Within r2SCAN+rVV10, Cu6Pt3NiCo2 [C2/m, no. 12] (remark: doubtful: it includes the strain energy of another functional's geometry) is found to have an excess enthalpy over a mechanical mixture of R-3m CoPtCu2 and R-3m NiPtCu2 of 8.599 meV per atom.